Computed values

Al2O3 on Si(001), Al atom (bonded to 3 O at 1.73 to 1.88 Å and 1 Al at 2.81 Å; 1.5 Å from the defect's centre; 3.4 Å into the amorphous Al2O3 from the interface) at an O vacancy (charge 0; 4.3 Å into the amorphous Al2O3 from the interface) in a stack by HSE06 (remark: one small model of the interface) -> IAO partial charge on Al in the ground state 1.00 e